- cesium silver rhodium chloride (Cs2AgRhCl6) (space group P-3m1): r²SCAN static ε_r 6.5
- lithium strontium bromide (Li2SrBr4) (space group C2/m): GGA-PBEsol ⟨ε_∞⟩ 2.941, polarization-averaged long-wavelength refractive index 1.715